DFT results

Ti4Pt2In5 (P2/m), on the lattice of Hf4Pt2In5 / vdW-DF2 / theoretical band gap: 0.0 eV
Sc4PdNi3 (R-3m), -3% biaxial strain in the (0001) plane / MACE-MPA-0 (machine-learned potential) / energy relative to the unstrained cell: 15.16 meV/atom / mean in-plane stress, positive in tension: -4.990 GPa
triclinic C$_{10}$H$_2$F$_4$O$_2$S (P-1, triclinic) / evGW@r²SCAN / theoretical band gap: 6.1 eV
tetragonal Ni$_2$PtAl$_5$ (I4/mmm, tetragonal), at the lattice parameters of Fe$_5$PtNi$_2$ / DFT (PBEsol) / mean distance to the nearest neighbour: 2.406 Å / mean distance from the Al site to its 12 nearest neighbours: 2.564 Å
beta-V2O5 (P21/m), +1% biaxial strain in the (001) plane / vdW-DF-C09 / hole mass (harmonic mean over directions): 2.236 m_e
rhombohedral AuRb$_2$Cs$_3$SbAs (R3m, rhombohedral) / DD-RSH-CAM / theoretical band gap: 1.6 eV
CoRh2Se2O2 (Imma) / r2SCAN meta-GGA / theoretical band gap: 0.0 eV
monoclinic ZrSeTe (C2/m, monoclinic), under uniaxial strain of -0.8% in the [010] direction / r²SCAN+D3(BJ) / lattice constant a: 14.52 Å / lattice constant b: 3.860 Å / lattice constant c: 6.738 Å / density: 5.820 g/cm³ / mean distance to the nearest neighbour: 2.752 Å / shortest distance from Zr to its first shell of neighbours: 2.672 Å
Mg2MnIBr5 (Cm), spins alternating (001) planes / HSE06 hybrid DFT / theoretical band gap: 4.6 eV
C14H8S6 (P21/c), at 2 GPa / r²SCAN+D4 / hole mass (harmonic mean over directions): 1.847 m_e
triclinic ordered LiIn$_{0.5}$Al$_{0.5}$Se$_{0.75}$S$_{1.25}$ (P1, triclinic), under biaxial strain of -0.5% in the (100) plane / PET-OMAD-S (machine-learned potential) / volume: 22 Å³/atom
B2 AlIr, under biaxial strain of +0.75% in the (111) plane / r²SCAN+rVV10 (remark: doubtful) / density of states within about 0.2 eV of the Fermi level: 0.261 states/eV per atom / mean Fermi velocity: 4.551 10⁵ m/s
cubic Mn$_7$Ir (Fm-3m, cubic) / r2SCAN meta-GGA (remark: doubtful: the cell isn't fully relaxed) / formation energy: 0.4 eV/atom
hexagonal MoS$_2$ (moly disulfide) (P-6m2, hexagonal), under biaxial strain of +1.5% in the (0001) plane / HSE06+D3 / theoretical band gap: 1.4 eV
rhombohedral Ta$_2$WVC$_4$ (R-3m, rhombohedral) / r2SCAN meta-GGA / volume: 10 Å³/atom
demicheleite-(Cl) (bismuth thiochloride) / r²SCAN+D4 / hole mass (harmonic mean over directions): 0.821 m_e